DFT results

ordered LaSe₀.₅S₁.₅ (No. 44) / LDA (remark: doubtful: it includes the strain energy of another functional's geometry) / mixing energy relative to LaSe₂ and LaS₂ in the Immm structure -17.91 meV per atom
LaSeS (No. 8) / LDA (remark: doubtful: it includes the strain energy of another functional's geometry) / mixing energy relative to LaSe₂ and LaS₂ in the Immm structure 15.50 meV per atom